## TaSn₃Se₆Te₂ [P6̄m2, #187]
DFT (LDA) results
density of states within about 0.4 eV of the Fermi level: 0.517 states/eV per atom

## Co5Cu2Ti7 [P4/mmm], on the lattice of Co5Cu2Al7
DFT-PBEsol results
density of states within about 0.4 eV of the Fermi level: 1.123 states/eV per atom

## Sn₃Si₃P₈ [Pm, #6]
DFT-HSE06 results
density of states within about 0.4 eV of the Fermi level: 0.081 states/eV per atom

## Nb3MoAl4 [P-1]
DFT (LDA) results
density of states within about 0.4 eV of the Fermi level: 0.712 states/eV per atom

## Sr2AgHgBi2 [P3m1], -0.75% biaxial strain in the (0001) plane
DFT-r2SCAN results
density of states within about 0.4 eV of the Fermi level: 0.216 states/eV per atom
energy relative to the unstrained cell: 0.985 meV/atom
mean in-plane stress, positive in tension: -0.684 GPa

## Fe₂Al₃Ga [Fd3̄m, #227], at the lattice parameters of Fe₂Al₃Si
HISS results
density of states within about 0.4 eV of the Fermi level: 0.264 states/eV per atom

## Cd₄MnPd₅ [P4/mmm, #123], FM state
DFT-HSE06 results
density of states within about 0.4 eV of the Fermi level: 0.278 states/eV per atom
spin polarisation near the Fermi level: -2.79 %
largest spin moment on one atom: 4.484 μB

## MoPt₃Se₈ [C2/m, #12]
rev-vdW-DF2 results
density of states within about 0.4 eV of the Fermi level: 0.408 states/eV per atom

## W₃GaC₂ [P6₃/mmc, #194], -2.4% biaxial strain parallel to (0001), zero out-of-plane strain
DFT (LDA) results
density of states within about 0.4 eV of the Fermi level: 0.605 states/eV per atom

## Y₃MnAl₃SiGe [P6̄, #174], opposite spins on successive (101̄1) layers
DFT-HSE06 results
density of states within about 0.4 eV of the Fermi level: 0.261 states/eV per atom
largest spin moment on one atom: 3.704 μB

## Zr₄HfCrN₆ [C2/m, #12]
WC results
density of states within about 0.4 eV of the Fermi level: 0.320 states/eV per atom
spin polarisation near the Fermi level: -14.37 %
largest spin moment on one atom: 1.542 μB

## Ca₂CrO₄ [I4/mmm, #139], FM state
DFT-PBEsol results
density of states within about 0.4 eV of the Fermi level: 0.314 states/eV per atom
spin polarisation near the Fermi level: 83.95 %
largest spin moment on one atom: 1.641 μB